| Crystal | Symmetry | Theory | Spin polarization of the current (negative for minority spin) [%] | Smallest principal value of the plasma frequency tensor [eV] | ħω_p (largest principal component) [eV] | Resistivity–mean free path product [10⁻¹⁶ Ω m²] | ρ × λ (best axis) [10⁻¹⁶ Ω m²] | Resistivity times electron mean free path along the axis where the product is largest [10⁻¹⁶ Ω m²] |
|---|---|---|---|---|---|---|---|---|
| Pa₃Tc₂RhSn₃ | P6̄2m | r²SCAN | 0.00 | 1.67 | 2.96 | 30.5 | 19.7 | 42.0 |